DFT results

Compound	Space group	Theory	Remark	Result	measured
tetragonal SiS2	I-42d	r2SCAN	signs depend on the cell's orientation	piezoelectric charge constant (d14) 0.3 pC/N; piezoelectric charge constant (d36) 9.0 pC/N	-
Al2Cu2Se3S	C2	r2SCAN	signs depend on the cell's orientation	piezoelectric charge constant (d34) 1.8 pC/N; piezoelectric charge constant (d36) 0.8 pC/N	-
V4CaO10	Pmm2	r2SCAN+U and HSE06	signs depend on the cell's orientation	piezoelectric charge constant (d15) 1.6 pC/N; piezoelectric charge constant (d24) -7.7 pC/N; piezoelectric charge constant (d31) 0.6 pC/N; piezoelectric charge constant (d32) -1.1 pC/N; piezoelectric charge constant (d33) 3.0 pC/N	-
Ta2Sr6O11	P1	r2SCAN	signs depend on the cell's orientation	piezoelectric charge constant (d21) 0.7 pC/N; piezoelectric charge constant (d22) -1.5 pC/N; piezoelectric charge constant (d23) 0.6 pC/N; piezoelectric charge constant (d24) 0.0 pC/N; piezoelectric charge constant (d25) -1.8 pC/N; piezoelectric charge constant (d26) -0.5 pC/N	-
Ca4DyO10B3	Cm	r2SCAN	signs depend on the cell's orientation	piezoelectric charge constant (d11) 1.6 pC/N; piezoelectric charge constant (d12) 3.3 pC/N; piezoelectric charge constant (d13) -3.5 pC/N; piezoelectric charge constant (d15) 5.2 pC/N; piezoelectric charge constant (d24) 7.5 pC/N; piezoelectric charge constant (d26) 10.5 pC/N	-
ferroelectric NbLiO3	-	r2SCAN	signs depend on the cell's orientation	piezoelectric charge constant (d15) 71.9 pC/N; piezoelectric charge constant (d22) 22.7 pC/N; piezoelectric charge constant (d31) -0.3 pC/N; piezoelectric charge constant (d33) 7.3 pC/N	piezoelectric coefficient d15 = 68 pC/N (corundum, single crystal, 298 K), piezoelectric coefficient d31 = -0.83 pC/N (single crystal), piezoelectric coefficient d33 = 6 pC/N (trigonal, 298 K)
corkite (PbFe3PO14SH6)	-	r2SCAN+U and HSE06	signs depend on the cell's orientation	piezoelectric charge constant (d15) -6.8 pC/N; piezoelectric charge constant (d22) 2.8 pC/N; piezoelectric charge constant (d31) 0.9 pC/N; piezoelectric charge constant (d33) -4.1 pC/N	-
W2CoCl10	Cc	r2SCAN+U+rVV10 and HSE06	signs depend on the cell's orientation	piezoelectric charge constant (d31) -0.1 pC/N; piezoelectric charge constant (d32) -0.1 pC/N; piezoelectric charge constant (d33) 0.1 pC/N; piezoelectric charge constant (d35) -0.1 pC/N	-
As2Te2O9	Cc	r2SCAN	signs depend on the cell's orientation	piezoelectric charge constant (d11) 1.3 pC/N; piezoelectric charge constant (d12) 2.2 pC/N; piezoelectric charge constant (d13) 0.4 pC/N; piezoelectric charge constant (d15) 1.6 pC/N; piezoelectric charge constant (d24) -4.8 pC/N; piezoelectric charge constant (d26) -2.7 pC/N	-
BaSrY4O8	Pmc21	r2SCAN	signs depend on the cell's orientation	piezoelectric charge constant (d15) 0.3 pC/N; piezoelectric charge constant (d24) -1.7 pC/N; piezoelectric charge constant (d31) 0.2 pC/N; piezoelectric charge constant (d32) -1.6 pC/N; piezoelectric charge constant (d33) 1.9 pC/N	-
Cd2OS	I-42d	r2SCAN	signs depend on the cell's orientation	piezoelectric charge constant (d14) -19.9 pC/N; piezoelectric charge constant (d36) -25.1 pC/N	-
InLaBa2O5	Cmc21	r2SCAN	signs depend on the cell's orientation	piezoelectric charge constant (d15) 5.5 pC/N; piezoelectric charge constant (d24) -2.9 pC/N; piezoelectric charge constant (d31) -1.1 pC/N; piezoelectric charge constant (d32) 2.2 pC/N; piezoelectric charge constant (d33) 0.5 pC/N	-
In3BiSr2O8	R3m	r2SCAN	signs depend on the cell's orientation	piezoelectric charge constant (d15) 4.3 pC/N; piezoelectric charge constant (d22) -7.5 pC/N; piezoelectric charge constant (d31) 1.1 pC/N; piezoelectric charge constant (d33) -6.8 pC/N	-
Li3Nb4O12	P1	r2SCAN and HSE06	signs depend on the cell's orientation	piezoelectric charge constant (d21) -24.5 pC/N; piezoelectric charge constant (d22) 31.6 pC/N; piezoelectric charge constant (d23) 1.2 pC/N; piezoelectric charge constant (d24) -75.2 pC/N; piezoelectric charge constant (d25) -5.8 pC/N; piezoelectric charge constant (d26) -25.4 pC/N	-
MnCu4Si2S7	C2	r2SCAN and PBEsol+U	signs depend on the cell's orientation	piezoelectric charge constant (d14) -2.9 pC/N; piezoelectric charge constant (d16) 2.1 pC/N; piezoelectric charge constant (d21) 1.1 pC/N; piezoelectric charge constant (d22) -0.5 pC/N; piezoelectric charge constant (d23) -0.5 pC/N; piezoelectric charge constant (d25) -2.1 pC/N	-
CuMg2GaSe4	I-42m	r2SCAN	signs depend on the cell's orientation	piezoelectric charge constant (d14) -5.7 pC/N; piezoelectric charge constant (d36) -2.7 pC/N	-
Zn4MnTe5	Cm	r2SCAN+rVV10 and PBEsol+U	signs depend on the cell's orientation	piezoelectric charge constant (d31) -0.4 pC/N; piezoelectric charge constant (d32) 1.0 pC/N; piezoelectric charge constant (d33) -0.5 pC/N; piezoelectric charge constant (d35) 0.7 pC/N	-
Ti2ZrO6	Cm	r2SCAN	signs depend on the cell's orientation	piezoelectric charge constant (d11) -0.7 pC/N; piezoelectric charge constant (d12) 1.5 pC/N; piezoelectric charge constant (d13) 2.4 pC/N; piezoelectric charge constant (d15) 11.4 pC/N; piezoelectric charge constant (d24) 58.7 pC/N; piezoelectric charge constant (d26) 39.7 pC/N	-
ZrCu4S4	I-42m	r2SCAN	signs depend on the cell's orientation	piezoelectric charge constant (d14) -1.1 pC/N; piezoelectric charge constant (d36) -3.3 pC/N	-
EuLi2SiO4	P3121	PBEsol+U	signs depend on the cell's orientation	piezoelectric charge constant (d11) 1.6 pC/N; piezoelectric charge constant (d14) -1.0 pC/N	-
Hf2FePtSb2	I-42d	r2SCAN	signs depend on the cell's orientation	piezoelectric charge constant (d14) 3.5 pC/N; piezoelectric charge constant (d36) 7.4 pC/N	-
NdKSiS4	P21	r2SCAN+rVV10 and r2SCAN	signs depend on the cell's orientation	piezoelectric charge constant (d34) -4.9 pC/N; piezoelectric charge constant (d36) 2.4 pC/N	-
Ti2MnCaO6	P42mc	r2SCAN+U and HSE06	signs depend on the cell's orientation	piezoelectric charge constant (d15) 4.5 pC/N; piezoelectric charge constant (d31) -5.5 pC/N; piezoelectric charge constant (d33) 22.9 pC/N	-
In2FeTeSe3	P1	r2SCAN+rVV10 and PBEsol+U	signs depend on the cell's orientation	piezoelectric charge constant (d11) -0.4 pC/N; piezoelectric charge constant (d12) 1.3 pC/N; piezoelectric charge constant (d13) -0.9 pC/N; piezoelectric charge constant (d14) 4.4 pC/N; piezoelectric charge constant (d15) -2.2 pC/N; piezoelectric charge constant (d16) -0.2 pC/N	-
Y6Ca2BaO12	P-6	r2SCAN	signs depend on the cell's orientation	piezoelectric charge constant (d11) -0.4 pC/N; piezoelectric charge constant (d22) 1.7 pC/N	-
SrAg2TeSe	P3m1	r2SCAN+rVV10 and r2SCAN	signs depend on the cell's orientation	piezoelectric charge constant (d15) 9.9 pC/N; piezoelectric charge constant (d22) -3.9 pC/N; piezoelectric charge constant (d31) 0.5 pC/N; piezoelectric charge constant (d33) 0.7 pC/N	-
Hf3ZrO8	P1	r2SCAN	signs depend on the cell's orientation	piezoelectric charge constant (d31) 0.0 pC/N; piezoelectric charge constant (d32) -0.1 pC/N; piezoelectric charge constant (d33) -0.1 pC/N; piezoelectric charge constant (d34) -3.2 pC/N; piezoelectric charge constant (d35) 0.1 pC/N; piezoelectric charge constant (d36) 0.2 pC/N	-
TlSbP2S6	P21	r2SCAN+rVV10 and r2SCAN	signs depend on the cell's orientation	piezoelectric charge constant (d14) 11.0 pC/N; piezoelectric charge constant (d16) -24.0 pC/N; piezoelectric charge constant (d21) -5.6 pC/N; piezoelectric charge constant (d22) -13.7 pC/N; piezoelectric charge constant (d23) 5.0 pC/N; piezoelectric charge constant (d25) 3.3 pC/N	-
Sr4Zr4O11	Pm	r2SCAN	signs depend on the cell's orientation	piezoelectric charge constant (d31) 0.4 pC/N; piezoelectric charge constant (d32) -2.4 pC/N; piezoelectric charge constant (d33) 4.6 pC/N; piezoelectric charge constant (d35) -8.8 pC/N	-
VNbCu6Se8	P-42m	r2SCAN	signs depend on the cell's orientation	piezoelectric charge constant (d14) -6.0 pC/N; piezoelectric charge constant (d36) -5.9 pC/N	-
CdGaAsS	R3m	r2SCAN	signs depend on the cell's orientation	piezoelectric charge constant (d15) 1.5 pC/N; piezoelectric charge constant (d22) -0.1 pC/N; piezoelectric charge constant (d31) 0.7 pC/N; piezoelectric charge constant (d33) -1.4 pC/N	-
CaCu2SiS4	I-42m	r2SCAN	signs depend on the cell's orientation	piezoelectric charge constant (d14) -10.9 pC/N; piezoelectric charge constant (d36) -111 pC/N	-